DFT results

We ran r2SCAN on H4 Mn1 O4 P2 (R-3) and found that its electron density of states mass is 3.5 m_e, its effective density of conduction states at 300 K is 1.7e+20 per cm³, its distance to the next conduction band of its spin is 0.01 eV, its hole density of states mass is 18 m_e, its effective density of valence states at 300 K is 2e+21 per cm³ and its distance to the next valence band of its spin is 0.00 eV. We ran r²SCAN+rVV10 on Cl4 Cs1 K2 Tl1 (P2/m) and found that its electron density of states mass is 0.74 m_e, its effective density of conduction states at 300 K is 1.6e+19 per cm³, its distance to the next conduction band is 0.84 eV, its hole mass is 3.6 m_e, its hole density of states mass is 4.4 m_e and its effective density of valence states at 300 K is 2.3e+20 per cm³. We ran r²SCAN+rVV10 on Br6 Cs1 Hg2 Na1 (R-3) and found that its electron density of states mass is 0.58 m_e, its effective density of conduction states at 300 K is 1.1e+19 per cm³, its distance to the next conduction band is 0.59 eV, its hole mass is 3.8 m_e, its hole density of states mass is 9.3 m_e and its effective density of valence states at 300 K is 7.1e+20 per cm³. When Bi1 In1 O6 Sn1 (P42nm) is calculated with r2SCAN, the electron density of states mass is 0.17 m_e, the effective density of conduction states at 300 K is 1.7e+18 per cm³, the distance to the next conduction band is 2.12 eV, the hole mass is 1.8 m_e, the hole density of states mass is 1.7 m_e and the effective density of valence states at 300 K is 5.4e+19 per cm³. When Ba1 H2 Ni3 O10 V2 (R-3m) is calculated with r²SCAN+U, the electron density of states mass is 8.6 m_e, the effective density of conduction states at 300 K is 6.3e+20 per cm³, the distance to the next conduction band of its spin is 0.00 eV, the hole mass is 7.5 m_e, the hole density of states mass is 9.4 m_e and the effective density of valence states at 300 K is 7.2e+20 per cm³. When Ce1 F6 Na1 Rb2 (I4/m) is calculated with r²SCAN+U, the electron density of states mass is 48 m_e, the effective density of conduction states at 300 K is 8.4e+21 per cm³, the distance to the next conduction band of its spin is 0.00 eV, the distance to the conduction bottom of the other spin is 0.21 eV, the hole density of states mass is 34 m_e and the effective density of valence states at 300 K is 5.1e+21 per cm³. We ran r2SCAN on Na2 O2 Pt1 (Immm) and found that its electron density of states mass is 1.9 m_e, its effective density of conduction states at 300 K is 6.3e+19 per cm³, its distance to the next conduction band is 2.17 eV, its hole mass is 2.6 m_e, its hole density of states mass is 7.3 m_e and its effective density of valence states at 300 K is 4.9e+20 per cm³. We ran r2SCAN on K3 Nb1 O8 (I-42m) and found that its electron density of states mass is 3.0 m_e, its effective density of conduction states at 300 K is 1.3e+20 per cm³, its distance to the next conduction band is 0.72 eV, its hole mass is 5.3 m_e, its hole density of states mass is 7.5 m_e and its effective density of valence states at 300 K is 5.2e+20 per cm³. When Li1 Pa1 S3 Tl1 (Cmcm) is calculated with r2SCAN, the electron density of states mass is 9.1 m_e, the effective density of conduction states at 300 K is 6.9e+20 per cm³, the distance to the next conduction band of its spin is 0.00 eV, the hole density of states mass is 26 m_e, the effective density of valence states at 300 K is 3.4e+21 per cm³ and the distance to the next valence band of its spin is 0.00 eV. When Ba1 Mn2 O8 P2 (C2) is calculated with r²SCAN+U, the electron density of states mass is 0.48 m_e, the effective density of conduction states at 300 K is 8.4e+18 per cm³, the distance to the next conduction band of its spin is 0.02 eV, the distance to the conduction bottom of the other spin is 0.02 eV, the hole mass is 9.7 m_e and the hole density of states mass is 4.4 m_e. When Na3GaBr4 (Cmmm) is calculated with r²SCAN+rVV10, the electron density of states mass is 1.3 m_e, the effective density of conduction states at 300 K is 3.6e+19 per cm³, the distance to the next conduction band is 0.50 eV, the hole mass is 1.8 m_e, the hole density of states mass is 5.6 m_e and the effective density of valence states at 300 K is 3.3e+20 per cm³. When Bi1 Fr4 K2 Sb1 (P-6m2) is calculated with r²SCAN+rVV10, the electron density of states mass is 0.12 m_e, the effective density of conduction states at 300 K is 9.9e+17 per cm³, the distance to the next conduction band is 1.78 eV, the hole mass is 1.9 m_e, the hole density of states mass is 4.0 m_e and the effective density of valence states at 300 K is 2e+20 per cm³. When Nd2H2I3Br (P3m1) is calculated with r²SCAN+rVV10, the electron density of states mass is 4.5 m_e, the effective density of conduction states at 300 K is 2.4e+20 per cm³, the distance to the next conduction band is 0.21 eV, the hole mass is 1.5 m_e, the hole density of states mass is 2.4 m_e and the effective density of valence states at 300 K is 9.2e+19 per cm³. We ran r2SCAN on Na2CdPdF6 (P21/c) and found that its electron density of states mass is 21 m_e, its effective density of conduction states at 300 K is 2.5e+21 per cm³, its distance to the next conduction band is 0.00 eV, its hole mass is 19 m_e, its hole density of states mass is 17 m_e and its effective density of valence states at 300 K is 1.7e+21 per cm³. We ran r2SCAN on Ce2 Li1 N3 (Immm) and found that its electron density of states mass is 18 m_e, its effective density of conduction states at 300 K is 1.9e+21 per cm³, its distance to the next conduction band is 0.02 eV, its hole mass is 1.0 m_e, its hole density of states mass is 1.4 m_e and its effective density of valence states at 300 K is 4e+19 per cm³. We ran r²SCAN+U+rVV10 on Cl6 Cs1 Ho1 Mn1 (P312) and found that its electron density of states mass is 8.3 m_e, its effective density of conduction states at 300 K is 6.1e+20 per cm³, its distance to the next conduction band of its spin is 0.00 eV, its distance to the conduction bottom of the other spin is 0.08 eV, its hole mass is 12 m_e and its hole density of states mass is 9.6 m_e. We ran r2SCAN on 2-MnP4 (P-1) and found that its electron density of states mass is 1.5 m_e, its effective density of conduction states at 300 K is 4.8e+19 per cm³, its distance to the next conduction band is 0.18 eV, its hole mass is 1.4 m_e, its hole density of states mass is 1.7 m_e and its effective density of valence states at 300 K is 5.7e+19 per cm³. When Ba1 S3 Te1 (Pna21) is calculated with r²SCAN+rVV10, the electron density of states mass is 0.61 m_e, the effective density of conduction states at 300 K is 1.2e+19 per cm³, the distance to the next conduction band is 0.06 eV, the hole mass is 0.49 m_e, the hole density of states mass is 0.52 m_e and the effective density of valence states at 300 K is 9.5e+18 per cm³. When Ba5 Bi4 (Cmce) is calculated with r²SCAN+rVV10, the electron density of states mass is 3.3 m_e, the effective density of conduction states at 300 K is 1.5e+20 per cm³, the distance to the next conduction band is 0.00 eV, the hole mass is 0.62 m_e, the hole density of states mass is 0.78 m_e and the effective density of valence states at 300 K is 1.7e+19 per cm³. We ran r²SCAN+U on F8 Ni2 Pd1 (C2/m) and found that its electron density of states mass is 9.7 m_e, its effective density of conduction states at 300 K is 7.6e+20 per cm³, its distance to the next conduction band of its spin is 0.02 eV, its hole mass is 9.4 m_e, its hole density of states mass is 10 m_e and its effective density of valence states at 300 K is 8.4e+20 per cm³. We ran r²SCAN+rVV10 on Cl1 Hf1 S2 Tl1 (P21/m) and found that its electron density of states mass is 2.7 m_e, its effective density of conduction states at 300 K is 1.1e+20 per cm³, its distance to the next conduction band is 0.35 eV, its hole mass is 0.97 m_e, its hole density of states mass is 2.0 m_e and its effective density of valence states at 300 K is 7e+19 per cm³. When Cu1 Np1 S5 Sr2 (Cmc21) is calculated with r2SCAN, the electron density of states mass is 7.2 m_e, the effective density of conduction states at 300 K is 4.8e+20 per cm³, the distance to the next conduction band of its spin is 0.23 eV, the hole mass is 2.6 m_e, the hole density of states mass is 4.3 m_e and the effective density of valence states at 300 K is 2.2e+20 per cm³. When Ba3 Mo4 O16 Sr1 (P1) is calculated with r2SCAN, the electron density of states mass is 4.2 m_e, the effective density of conduction states at 300 K is 2.2e+20 per cm³, the distance to the next conduction band is 0.07 eV, the hole mass is 5.7 m_e, the hole density of states mass is 8.4 m_e and the effective density of valence states at 300 K is 6.1e+20 per cm³. We ran r²SCAN+U+rVV10 on B2 Co1 F8 (C2/c) and found that its electron density of states mass is 31 m_e, its effective density of conduction states at 300 K is 4.3e+21 per cm³, its distance to the next conduction band of its spin is 0.00 eV, its distance to the conduction bottom of the other spin is 2.16 eV, its hole mass is 41 m_e and its hole density of states mass is 19 m_e. We ran r2SCAN on Na2ScPuO6 (R-3) and found that its electron density of states mass is 7.2 m_e, its effective density of conduction states at 300 K is 4.9e+20 per cm³, its distance to the next conduction band of its spin is 0.00 eV, its hole mass is 3.2 m_e, its hole density of states mass is 10 m_e and its effective density of valence states at 300 K is 8.1e+20 per cm³. When Cl6 K1 Np1 Rb2 (P21/c) is calculated with r²SCAN+rVV10, the electron density of states mass is 18 m_e, the effective density of conduction states at 300 K is 1.9e+21 per cm³, the distance to the next conduction band of its spin is 0.00 eV, the distance to the conduction bottom of the other spin is 0.77 eV, the hole density of states mass is 17 m_e and the effective density of valence states at 300 K is 1.7e+21 per cm³. When As4 Be1 Si2 Zn1 (I-4) is calculated with r2SCAN, the electron density of states mass is 1.0 m_e, the effective density of conduction states at 300 K is 2.6e+19 per cm³, the distance to the next conduction band is 0.00 eV, the hole mass is 0.39 m_e, the hole density of states mass is 1.3 m_e and the effective density of valence states at 300 K is 3.7e+19 per cm³. When Sr2FeWO6 (P-1) is calculated with r²SCAN+U, the electron density of states mass is 3.0 m_e, the effective density of conduction states at 300 K is 1.3e+20 per cm³, the distance to the next conduction band of its spin is 0.00 eV, the hole mass is 27 m_e, the hole density of states mass is 17 m_e and the effective density of valence states at 300 K is 1.7e+21 per cm³. We ran r2SCAN on In1 O4 P1 (Pnma) and found that its electron density of states mass is 0.41 m_e, its effective density of conduction states at 300 K is 6.7e+18 per cm³, its distance to the next conduction band is 1.69 eV, its hole mass is 2.2 m_e, its hole density of states mass is 6.9 m_e and its effective density of valence states at 300 K is 4.5e+20 per cm³. We ran r²SCAN+rVV10 on In7AlAs8 (F-43m) and found that its electron density of states mass is 0.032 m_e, its effective density of conduction states at 300 K is 1.5e+17 per cm³, its distance to the next conduction band is 0.85 eV, its hole mass is 0.46 m_e, its hole density of states mass is 1.6 m_e and its effective density of valence states at 300 K is 5.3e+19 per cm³. We ran r²SCAN+rVV10 on C30H24Mo4N6Ni2O14 (P-1) and found that its electron density of states mass is 3.9 m_e, its effective density of conduction states at 300 K is 1.9e+20 per cm³, its distance to the next conduction band of its spin is 0.06 eV, its distance to the conduction bottom of the other spin is 0.02 eV, its hole mass is 9.1 m_e and its hole density of states mass is 4.1 m_e. When Ag2 As2 Na3 Rb1 (Pm) is calculated with r²SCAN+rVV10, the electron density of states mass is 0.27 m_e, the effective density of conduction states at 300 K is 3.4e+18 per cm³, the distance to the next conduction band is 0.71 eV, the hole mass is 0.57 m_e, the hole density of states mass is 0.91 m_e and the effective density of valence states at 300 K is 2.2e+19 per cm³.